First-principles data

FrBiBr6 [R-3] by DFT-HSE06 → calculated band gap 1.21 eV
Ca6InGaO2 [Fm-3m], pressure: 4 GPa by N12 → calculated band gap 0.00 eV
V3B4 [Immm] by DFT-HSE06 → calculated band gap 0.00 eV
Cs2ThAu2Se4 [C2/m], constrained to the Rb2ThAu2Se4 lattice by DFT-HSE06 → calculated band gap 1.60 eV
Y3InS6 [R3] by r2SCAN+rVV10+SOC → calculated band gap 2.28 eV
MgAgCu2 [P4/mmm], constrained to the MgRhCu2 lattice by DFT-PBEsol → calculated band gap 0.00 eV
Sc2InGa2N5 [C2/m] by DFT-HSE06 → calculated band gap 3.16 eV
Mo3Rh [P6_3/mmc] by HISS+SOC → calculated band gap 0.00 eV
NaScAg2Cl6 [R3] by DD-RSH-CAM → calculated band gap 6.30 eV
NbAuAl [P6_3/mmc] by HSE12 → calculated band gap 0.00 eV
ZrRuCoSi2 [I-4m2] by DFT-HSE06 → calculated band gap 0.00 eV
chalcopyrite BeSiN2 [I-42d], pressure: 5 GPa by DFT-HSE06 → calculated band gap 4.89 eV
Al2CO [R-3m] by DFT-PBEsol → calculated band gap 0.60 eV
L21 HfNi2Ga by DFT-HSE06 → calculated band gap 0.00 eV
LiBGeO4 [I-4], on the lattice of LiBSiO4 by DD-RSH-CAM → calculated band gap 9.54 eV
Li2CaOTe [P4/mmm] by DFT-PBEsol → calculated band gap 1.84 eV